Computed values

Within HSE06, Ba2Mg2P2O [I4/mmm, tetragonal] is found to have a calculated direct gap E_g,dir of 1.127 eV, a hole eff. mass (directional harmonic avg.) of 0.622 m_e, a G_VRH of 34.74 GPa, a Hill Young's modulus E_H of 83.00 GPa, an elastic stiffness c11 of 109.9 GPa and an elastic stiffness c12 of 45.26 GPa.
indium gallium aluminum antimonide (InGa3Al2Sb6) [Cm, monoclinic] was studied in HSE06, where its E_f equals -0.25 eV atom⁻¹.
chromium molybdenum vanadium nitride (Cr2MoVN4) [P3m1, trigonal] (+2.4% biaxial strain in the (0001) plane) was studied in r²SCAN, where its density of states within about 0.2 eV of the Fermi energy equals 0.551 states/eV per atom, its E_strained − E_unstrained equals 21.18 meV per atom and its mean in-plane normal stress in the tension-positive convention equals 15.63 GPa.
Al3NAs2 [Imm2, orthorhombic] was studied in PET-MAD-S 1.6 (machine-learned potential), where its V/N equals 17.8 Å^3/atom.
BaSe2S [P-421m] (-3% uniaxial strain along [100]) was studied in rSCAN, where its calculated direct gap E_g,dir equals 1.208 eV.
intermetallic Mg2Pb3 [R-3m, rhombohedral] (+1.2% shear strain between [0001] and [11-20]) was studied in PET-OMAD-S (machine-learned potential) (remark: without LO-TO splitting), where its maximum zone-center phonon frequency (no LO-TO splitting) equals 192 cm-1.
Within optB86b-vdW, intermetallic NbPdAl [P63/mmc, hexagonal] (on the lattice of NbPdGa) is found to have a calculated E_gap of 0.00 eV.
Within PBEsol, AgAlSnTeS3 [P1] (remark: doubtful) is found to have an orientationally averaged electronic relative permittivity ε_r,∞ of 8.265 and a n_∞ (orientational average) of 2.875.